Computed values

We ran DD-RSH-CAM on Cr(Al) in Al7BN8 [Cm, No. 8] (alloy with ordered site occupancy, 4b crystallographic site with 4 adjacent nitrogen atoms, 1.90 Å away on average) (remark: a charge may not be stable; the carriers may be the host's own; this method missed its lab check) and found that its minimum stable charge q_min is -3 e.
When Zn2SnO4 (P4122) with Cl on 6.25% of the O sites (3.1×10²¹ cm⁻³) (periodic array of neutral dopants, site beside 3 Zn and 1 Sn, at the undoped r2SCAN lattice, no spin-orbit coupling) is calculated with DFT (r2SCAN) (remark: the same calculation in HSE06 missed its lab check), the E_F relative to the VB edge is 3.905 eV, the blue shift of the absorption edge is 1.899 eV, the m*_opt (electrons) is 0.622 m0 and the unscreened plasma frequency is 2.62 eV.
We ran DD-RSH-CAM on Gd(B) in cubic BP and found that its highest thermodynamically stable charge state is 1 e and its minimum stable charge q_min is 0.00 e.
We ran hybrid DFT (HSE06) on Cu(Al) in GaAl3P4 [P-43m, No. 215] (alloy with ordered site occupancies) (remark: a charge may not be stable; this method missed its lab check) and found that its highest thermodynamically stable charge state is 1 e.
We ran DFT (r2SCAN) on Si(Al) in IrAl [Pm-3m, No. 221] (remark: not checked against measurements; the ideal crystal is unstable in this method) and found that its defect formation energy of dissolved Si, chemical potentials fixed by bulk Si and bulk Al is 1.64 eV.
When near-interface C_O plus F in an a-SiO2/a-InGaZnO4 stack (at a depth of 1.7 Å in amorphous InGaZnO4 from interface 1) is calculated with DFT (r2SCAN) (remark: one site in one model; includes a wider rearrangement of the stack; the passivant doesn't stay bonded at the defect; an unsure charge correction; not checked against measurements), the energy released on binding a free F atom, with the defect in charge state +3 both before and after is 4.86 eV.
We ran r²SCAN ΔSCF on r²SCAN+rVV10 geometries on an As atom (bonded to 3 H, and to Al of the surface) of intact adsorbed AsH3 on clean AlN(10-10) (θ = 1.08 nm⁻²) (remark: not checked against measurements; at best metastable, as a reacted form is lower) and found that its As 3d5/2 CLS relative to As coordinated to 3 H in an isolated AsH3 molecule is -0.46 eV, its As 3d5/2 binding-energy shift excluding final-state relaxation, relative to As coordinated to 3 H in gaseous AsH3 is 1.41 eV and its As 3d5/2 BE shift due to final-state effects, referenced to As with 3 bonded H neighbors in AsH3 vapor is -1.87 eV.
We ran r²SCAN molecular dynamics on the recoil ejection of SiF from the surface of Cl-passivated Si(111) (one Cl per top-layer Si) after substitution of F for Cl at 0.9 nm⁻² (one run with SiF recoiling as a unit at an initial 7.732 eV along the outward normal, bound to the surface by 3 Si–Si bonds, its Si starting 2.07 Å below the uppermost atom, 1.15 nm² supercell at 0 K) and found that its magnetisation integrated within the SiF group's atomic spheres at t = 9.38 fs is 0.00 μB, its magnetisation integrated within the SiF group's atomic spheres at t = 19.89 fs is 0.00 μB, its magnetisation integrated within the SiF group's atomic spheres at t = 33.26 fs is 0.00 μB, its magnetisation integrated within the SiF group's atomic spheres at t = 49.62 fs is 0.08 μB, its magnetisation integrated within the SiF group's atomic spheres at t = 67.88 fs is 0.08 μB and its magnetisation integrated within the SiF group's atomic spheres at t = 90.71 fs is 0.11 μB.